RuCuAl4 in P4/mmm | LDA | density of states within about 0.2 eV of the Fermi level: 0.350 states/eV per atom